Crystal	Space group	Case	Functional	Remark	Result	measured
SnPt$_2$Te$_6$	P$\bar{3}$m1	neutral point defect $\mathrm{Sn_{Pt}}$, supercell size: 36 atoms	PBE	-	N(E) within ~0.4 eV of E$_F$ 0.430 states/eV per atom	-
WReO6	P4/mmm	V substituting for W, 1 in 4	PBE	-	N(E) within ~0.4 eV of E$_F$ 0.146 states/eV per atom	-
ζ′-Ag$_2$Ga	-	-	RPBE	-	N(E) within ~0.4 eV of E$_F$ 0.301 states/eV per atom	-
FeSi-type MnSi	-	neutral point defect $\mathrm{V_{Mn}}$, supercell size: 32 atoms	PBEsol	-	N(E) within ~0.4 eV of E$_F$ 0.743 states/eV per atom; spin polarization near E$_F$ -17.57 %; net μ$_{spin}$ per cell 14.87 μB; largest on-site spin moment 1.115 μB	-
NbSe2	P63/mmc	-	PBE	doubtful	N(E) within ~0.4 eV of E$_F$ 0.709 states/eV per atom	-
CoS$_2$	Pa$\bar{3}$	-	PBEsol	-	N(E) within ~0.4 eV of E$_F$ 0.587 states/eV per atom; spin polarization near E$_F$ 21.25 %; largest on-site spin moment 0.681 μB	ordered moment 0.882 μB (pyrite type, single crystal, for Co, 20 K, unpolarised neutron diffraction)
fcc Ir	Fm$\bar{3}$m	neutral point defect $\mathrm{C_{i}}$, supercell size: 27 atoms	r2SCAN	-	N(E) within ~0.4 eV of E$_F$ 0.872 states/eV per atom	-
Hf$_2$CO	R$\bar{3}$m	point defect $\mathrm{Ti_{Hf}}$, substituted fraction x = 1/14	PBEsol	-	N(E) within ~0.4 eV of E$_F$ 0.284 states/eV per atom	-
CSi$_3$	P3m1	neutral point defect $\mathrm{C_{i}}$, supercell size: 36 atoms	r2SCAN+D4	-	N(E) within ~0.4 eV of E$_F$ 0.162 states/eV per atom	-
ordered Zr$_{0.5}$Ti$_{0.5}$Si	Pmn2$_1$	point defect $\mathrm{Ge_{Si}}$ (next to 2 Si, 4 Ti and 3 Zr), doped with 6.25% germanium	LDA	-	N(E) within ~0.4 eV of E$_F$ 0.351 states/eV per atom	-
CoTe	P6$_3$/mmc	point defect $\mathrm{Fe_{Co}}$, doped with 12.5% iron	PBE	doubtful: the average over energy may be far from the value at the Fermi level itself, and can even change the other way	N(E) within ~0.4 eV of E$_F$ 0.872 states/eV per atom	-
cubic perovskite BaMoO$_3$	Pm$\bar{3}$m	-	LDA	-	N(E) within ~0.4 eV of E$_F$ 0.407 states/eV per atom	-
Sr2TiRuO6	I4/m	-	PBE	-	N(E) within ~0.4 eV of E$_F$ 0.267 states/eV per atom; spin polarization near E$_F$ -51.19 %; largest on-site spin moment 1.512 μB	-
WSiC2	R3m	B substituting for Si, 1 in 7	PBE	-	N(E) within ~0.4 eV of E$_F$ 0.361 states/eV per atom	-
CuMnSb	I-4m2	neutral O interstitial, 24-atom cell	r2SCAN	-	N(E) within ~0.4 eV of E$_F$ 0.294 states/eV per atom; net μ$_{spin}$ per cell 0.062 μB; largest on-site spin moment 4.031 μB	-
L12 ScAl$_3$	-	neutral point defect $\mathrm{N_{i}}$, supercell size: 32 atoms	LDA	-	N(E) within ~0.4 eV of E$_F$ 0.339 states/eV per atom	-
ZnAg$_3$	P6$_3$/mmc	point defect $\mathrm{Cu_{Zn}}$, doped with 16.7% copper	r2SCAN+D3(BJ)	doubtful	N(E) within ~0.4 eV of E$_F$ 0.252 states/eV per atom	-
Heusler Co$_2$FeSi	-	neutral point defect $\mathrm{Fe_{Co}}$, supercell size: 32 atoms	PBE	doubtful	N(E) within ~0.4 eV of E$_F$ 0.660 states/eV per atom; spin polarization near E$_F$ -38.55 %	-
Si$_5$C$_3$	P1	neutral point defect $\mathrm{V_{Si}}$ (next to 4 C), supercell size: 32 atoms	PBEsol	doubtful: it relaxed to a cell whose proportions differ from the given one's by over 8%	N(E) within ~0.4 eV of E$_F$ 0.107 states/eV per atom	-
PdSe$_2$	Pbca	point defect $\mathrm{Bi_{Se}}$, substituted fraction x = 1/16	r2SCAN	-	N(E) within ~0.4 eV of E$_F$ 0.518 states/eV per atom	-
Ti$_2$HfCN$_2$	Imm2	-	r2SCAN	-	N(E) within ~0.4 eV of E$_F$ 0.328 states/eV per atom	-
CoNiGeSi	Pmm2	Cu substituting for Ni, 12.5% Cu	PBEsol	doubtful: the average over energy may be far from the value at the Fermi level itself, and can even change the other way	N(E) within ~0.4 eV of E$_F$ 0.573 states/eV per atom	-
TiRu$_2$Al	P4/mmm	-	LDA	doubtful: the average over energy may be far from the value at the Fermi level itself, and can even change the other way	N(E) within ~0.4 eV of E$_F$ 0.546 states/eV per atom	-
TaNbTe4	P-6m2	-	PBE+D3(BJ)	doubtful	N(E) within ~0.4 eV of E$_F$ 0.771 states/eV per atom	-